First-principles data

Q: What does LDA give for a 5-layer stack of WS2 in AbA CaC AbA BaB AcA stacking (sites lettered from the bottom, anions in capitals) (remark: not checked against measurements; the LDA lacks long-range dispersion)?
A: The interlayer E_bind (per interface) is 12.23 meV/Å².

Q: What does HSE06-D3(BJ)//r²SCAN+rVV10 give for the reaction O-H* + MoO2Cl2 → O-MoO2Cl* + HCl at a full inhibitor layer of butylphosphonic acid (bound by BuPO3H2 + OH* → PC4H10O3* + H2O; 4.5 per nm²), less one molecule per cell, on hydroxylated monoclinic ZrO₂(1̄11) facet bearing 4.5 bridging OH groups per square nanometer (1.33 nm² periodic slab model) (remark: not checked against measurements; the reference layer relaxed to a lower form)?
A: The reaction energy between isolated reactants and isolated products is 0.31 eV.

Q: What does B2GP-PLYP-D3(BJ)//ωB97X-D3(BJ) give for gaseous GaBr3(CO) (name: tribromo(carbonyl)gallium) (remark: not checked against measurements)?
A: The vertical ionisation energy (VIE) is 10.60 eV, the adiabatic IE is 9.92 eV, the electron affinity (vertical) is 0.17 eV, the AEA is 1.87 eV and the VDE of the anion is 2.95 eV.

Task: estimate the ωB97M-V//ωB97X-D3(BJ) result for the gas-phase dissociative ionization e⁻ + LaH(vinyl)2 → LaH(vinyl)⁺ + C2H3 + 2 e⁻ (remark: not checked against measurements).
Answer: thermodynamic threshold (T = 0 K) 8.59 eV